Cd2 S3 Se2 Zn3 (R3m, no. 160); PET-OMat-S (machine-learned potential); wavenumber of the lowest-lying optical phonon at the Brillouin zone centre (negative if imaginary): 34.53 cm^-1